Calculated properties

compound; symmetry; method; remark; energy of mixing from Al4NPAs2 and In4NPAs2 in the Amm2 structure [meV/atom]
Al2In2NPAs2; Amm2, no. 38; HSE06; doubtful: it includes the strain energy of another functional's geometry; -12.35